Q: What does DFT (r2SCAN) give for a (11$\bar{2}$2) slab of BaGe$_2$ (P$\bar{3}$m1, trigonal)?
A: The work function is 2.97 eV.

Q: What does r2SCAN+rVV10 give for F$_2$Ge$_2$S$_3$ (P2, monoclinic)?
A: The volume is 20.9 Å³ per atom.

Task: estimate the r2SCAN+rVV10 result for Bi2InTe3 (R-3m).
Answer: density 7.17 g/cm³, energy above competing phases 10 meV/atom, cohesive energy 2.83 eV/atom and states at Fermi level 0.03 per eV per atom

Q: What does DFT (r2SCAN) give for TiVS2 (P-3m1)?
A: The density is 4.32 g/cm³, the energy above competing phases is 65 meV/atom, the cohesive energy is 5.24 eV/atom and the states at Fermi level is 0.23 per eV per atom.